Calculated properties

1. amorphous SiO2 bearing 4.1 OH groups per square nanometer, P atom (in ClP; bonded to Cl, and to 2 O of the surface) of the adsorbed product of the step O-H* + O-PCl2* → (O)2PCl* + HCl (earlier: PCl3 binds at O-H and loses Cl as HCl), at a coverage of 0.69/nm²: r2SCAN ΔSCF on r2SCAN+rVV10 geometries (remark: not checked against measurements; one small patch, and a learned potential made the glass; the surface is metastable, as it has a lower form; the product may have lower forms) P 2p3/2 binding energy shift relative to P bonded to 3 Cl in gas-phase PCl3 -0.56 eV, initial-state contribution to the P 2p3/2 core-level shift relative to P bonded to 3 Cl in gas-phase PCl3 -0.03 eV, final-state contribution to the P 2p3/2 core-level shift relative to P bonded to 3 Cl in gas-phase PCl3 -0.53 eV